DFT results

ordered InBr0.2Cl0.8 (No. 87) / r²SCAN+rVV10 / mean Bader charge on indium atoms: 0.76 e / mean Bader charge on bromine atoms: -0.71 e / mean Bader charge on chlorine atoms: -0.77 e
AgO5PPd (No. 2) / HSE06 / size of the largest magnetic moment inside any palladium atomic sphere: 0.75 μ_B / size of the largest magnetic moment inside any oxygen atomic sphere: 0.29 μ_B